KNa2YBr3Cl3 (space group P1) by vdW-DF-C09 (remark: doubtful: it includes the strain energy of another functional's geometry) -> energy of mixing from KNa2YCl6 and KNa2YBr6 in the R3 structure 2.790 meV/atom